Computed values

| formula | symmetry | case | observed | functional | remark | result |
|---|---|---|---|---|---|---|
| CaTi2O4 | Cmcm | - | - | r2SCAN+rVV10 | - | mass density 4.47 g/cm³; E_compound − E_competing phases 31 meV per atom; crystal binding energy relative to isolated atoms 6.65 eV atom⁻¹; DOS at E_F 0.38 per eV per atom |
| monoclinic silver(I) carbonate | - | - | - | full matrix elements in PBEsol, on HSE06's bands | not converged | hole mobility calculated with full matrix elements 8 cm2/V·s |
| MgB2C2 | Pnnm | - | - | a photodiode's simulation (drift-diffusion, with HSE06's gap and AMSET on r2SCAN's bands) | - | bandwidth-efficiency product 0.00 GHz; QE at 670 nm 0.00 % |
| Er3Tl intermetallic | No. 62 | (011)-oriented surface | - | DFT (r2SCAN) | - | surface energy per unit area 1.05 J/m^2 |
| In2Te3 | R3m | temperature: 300 | In2Te3 (α, F-43m): thermal conductivity = 1.122 W/(m K) (300 K); In2Te3 (β, F-43m): thermal conductivity = 0.695 W/(m K) (300 K) | Boltzmann equation in PET-MAD, on a structure that the potential relaxed and DFT didn't | - | relative coherence contribution to the lattice thermal conductivity at 300 K (BTE, machine-learned potential) 5.82 %; relative contribution of four-phonon processes to the scattering of heat-carrying modes at 300 K, from the Boltzmann transport equation with a machine-learned potential 12.9 %; phonon mean free path at which the normalized cumulative κ_L reaches 0.5 (BTE with an MLFF, T = 300 K) 16.7 nm; phonon thermal conductivity along a at 300 K from the BTE with MLIP force constants 1.48 W m⁻¹ K⁻¹; phononic thermal conductivity κ_ph parallel to the crystallographic b axis at 300 K from the BTE with a machine learning potential (MLP) 1.48 W m⁻¹ K⁻¹; lattice contribution to the c-axis thermal conductivity at 300 K from Boltzmann transport theory with a machine learning potential (MLP) 0.46 W m⁻¹ K⁻¹ |
| SrGaGe | P63/mmc | - | - | DFT (r2SCAN) | - | G 40 GPa; Young's modulus of elasticity 95 GPa |
| CuGeAsTe | R3m | - | - | the Boltzmann equation for a metal (on r2SCAN's electron-phonon coupling, with PBEsol's spin-orbit correction) | - | electron mean free path λ at 300 K (r2SCAN, with any SOC correction) 8.4 nm; ρ_ph(300 K) 55.04 μΩ cm; r2SCAN square-wire resistivity ρ (w = 8 nm, T = 300 K, any SOC correction included) 94.0 μΩ cm; electron transport relaxation time τ_tr at 300 K (Drude model, r2SCAN, incl. any SOC correction) 15.4 fs; maximum-to-minimum directional resistivity ratio from r2SCAN with any spin-orbit coupling correction 1.49; lowest principal value of ρ_e-ph at 300 K from r2SCAN with any correction for spin-orbit interaction 48.97 μΩ cm |
| Ti3Tc2Sn intermetallic | No. 123 | - | - | DFT (r2SCAN) | - | magnetization M 0.00 Bohr magnetons per atom |
| zirconium tungsten oxide (ZrWO4) | No. 141 | - | - | DFT (r2SCAN) | - | magnetization M 0.00 Bohr magnetons per atom |
| chalcopyrite cadmium silicon arsenide | No. 122 | temperature: 600 | - | r2SCAN+rVV10 | - | phonon thermal conductivity κ_ph in the direction where it is highest, from the Boltzmann equation with r2SCAN at 600 K 3.39 W m⁻¹ K⁻¹; r2SCAN-BTE orientationally averaged lattice thermal conductivity at 600 K in the isotopically pure limit 3.27 W m⁻¹ K⁻¹; four-phonon (4ph) share of scattering among the phonons responsible for heat transport at 600 K from the Peierls–Boltzmann equation in r2SCAN 24.8 %; mean free path above which phonons carry half of the heat at 600 K (Boltzmann transport, r²SCAN) 85.7 nm; lattice thermal conductivity along the a axis at 600 K from the Boltzmann transport equation with r2SCAN 3.39 W m⁻¹ K⁻¹; b-axis lattice thermal conductivity at 600 K from the Boltzmann transport equation with r2SCAN 3.39 W m⁻¹ K⁻¹ |
| magnesium platinum phosphide (MgPt5P) | No. 123 | (113)-oriented surface | - | DFT (r2SCAN) | - | surface energy per unit area 1.66 J/m^2 |
| thorium oxytelluride | No. 129 | - | - | Boltzmann equation in the hybrid HSE06+D3 | relaxed again to a c axis 17% shorter than its try's | ratio of maximum to minimum directional lattice thermal conductivity at 300 K from the Boltzmann transport equation with HSE06 1.89; κ_C/(κ_P + κ_C) at 300 K (phonon BTE, HSE06) 1.18 %; average phonon linewidth as a percentage of frequency at 300 K from a BTE calculation at the HSE06 level 1.12 %; HSE06-BTE phonon thermal conductivity at 300 K, minimised over all directions 5.35 W m⁻¹ K⁻¹; average lattice thermal conductivity at 300 K from the Boltzmann transport equation (HSE06) 8.51 W m⁻¹ K⁻¹; average lattice thermal conductivity at 300 K for a grain size of 20 nm (HSE06) 3.76 W m⁻¹ K⁻¹ |
| Hf4Os5Al intermetallic | No. 123 | - | - | DFT (r2SCAN) | - | degree of current spin polarization (negative when minority-spin dominated) 0.00 %; smallest unscreened plasma frequency for any polarisation direction 3.19 eV; highest Drude plasma frequency along any direction 4.75 eV; ρλ 22.8 10⁻¹⁶ Ω m²; (ρλ)_min (best transport axis) 19.3 10⁻¹⁶ Ω m²; product of bulk resistivity and mean free path along the least favourable axis 35.6 10⁻¹⁶ Ω m² |
| Ca2InN | Cmcm | - | - | r2SCAN+rVV10, for the best-conducting or the mean polarisation | above a zero of ε1 at 0.43 eV that is too damped to count | lowest plasmon energy (best-conducting or mean polarization) 11.17 eV |
| sodium lutetium fluoride (NaLu2F7) | No. 166 | (01-12)-oriented surface | - | DFT (r2SCAN) | - | surface energy per unit area 0.41 J/m^2 |
| NaSc3(H2PO3)6(HPO3)2 | No. 2 | - | - | r2SCAN+rVV10 | - | heat of formation -2.00 eV atom⁻¹ |
| BaAg2SiS4 (010) surface | No. 23 | - | - | r2SCAN+rVV10 | - | surface energy per unit area 0.50 J/m^2 |
| Cu3SbTe4 (112) surface | No. 121 | - | - | DFT (r2SCAN) | - | surface energy per unit area 0.29 J/m^2 |
| antiperovskite La3InO | No. 221 | - | - | DFT (r2SCAN) | - | magnetization M 0.00 Bohr magnetons per atom |
| tantalum vanadium boride (TaVB3) | No. 63 | - | - | DFT (r2SCAN) | - | mass density 9.52 g/cm³; E_compound − E_competing phases 59 meV per atom; crystal binding energy relative to isolated atoms 7.01 eV atom⁻¹; DOS at E_F 0.38 per eV per atom |
| bismuth indium telluride (BiInTe2) | No. 166 | (0001)-oriented surface | - | r2SCAN+rVV10 | - | valence band maximum below the vacuum level 4.28 eV |
| β-arsenic tritelluride | No. 166 | - | - | AMSET without the carriers' screening of phonons (r2SCAN's bands fitted to HSE06's, with spin-orbit coupling) | - | Seebeck coefficient calculated with AMSET at 900 K and an electron concentration of 10¹⁹ cm⁻³ -286 μV K⁻¹; electron POP scattering rate at 900 K (undoped crystal) 68.2 per ps |
| Cs2AgBiCl6 double perovskite | Fm-3m | (210) surface | - | r2SCAN+rVV10 | - | surface energy per unit area 0.31 J/m^2 |
| RaNb2O6 | C2221 | - | - | DFT (r2SCAN) | - | magnetization M 0.00 Bohr magnetons per atom |
| Ti2Tc3 | I4/mmm | - | - | DFT (r2SCAN) | - | degree of current spin polarization (negative when minority-spin dominated) 0.00 %; smallest unscreened plasma frequency for any polarisation direction 4.17 eV; highest Drude plasma frequency along any direction 5.44 eV; ρλ 12.3 10⁻¹⁶ Ω m²; (ρλ)_min (best transport axis) 10.5 10⁻¹⁶ Ω m²; product of bulk resistivity and mean free path along the least favourable axis 18.7 10⁻¹⁶ Ω m² |
| Pt4Au5 intermetallic | No. 139 | - | - | vdW-DF-cx | - | mean atomic volume 16.2 Å3/atom |
| silver zinc aluminum sulfide (AgZn2AlS4) | No. 82 | - | - | DFT (r2SCAN) | - | mass density 4.01 g/cm³; crystal binding energy relative to isolated atoms 3.58 eV atom⁻¹ |
| Li2Ti4O9 | P-3c1 | - | - | r2SCAN+rVV10 | - | heat of formation -3.19 eV atom⁻¹ |
| barium cerium copper oxide (Ba2CeCu4O8) | No. 65 | - | - | r2SCAN+U | - | mean atomic volume 13.7 Å3/atom |
| scandium titanium nitride (ScTiN2) | No. 166 | - | - | phonons alone in r2SCAN, at 300 K | - | electron mean free path λ at 300 K (r2SCAN, with any SOC correction) 6.8 nm; intrinsic (phonon-limited) resistivity ρ_e-ph at T = 300 K (r²SCAN plus SOC correction, if any) 15.26 μΩ cm |
| Zn3SbI3 | No. 6 | - | - | r2SCAN+rVV10 | - | magnetization M 0.00 Bohr magnetons per atom |
| KSr6 intermetallic | No. 148 | (21-30)-oriented surface | - | DFT (r2SCAN) | perhaps lowered by a distortion | surface energy per unit area 0.30 J/m^2 |